DFT results

formula  symmetry  system  theory  remark  result
titanium disilicide  #70  randomly placed W atoms on Ti sites, 11.9 defects per 100 lattice sites, i.e. 36% of the Ti sublattice  r²SCAN on PBEsol geometries  -  approximate relative contribution of titanium to the PDOS at E_F 54 %; approximate relative contribution of silicon to the PDOS at E_F 15 %; approximate relative contribution of tungsten to the PDOS at E_F 31 %
NiAl  Pm-3m  randomly placed Ar atoms on Al sites, 2.8 per 100 lattice sites, or 6% of the Al sites  r²SCAN on PBEsol geometries  many defects may have changed form on relaxing  approximate relative contribution of nickel to the PDOS at E_F 91 %; approximate relative contribution of aluminum to the PDOS at E_F 8 %; approximate relative contribution of argon to the PDOS at E_F 1 %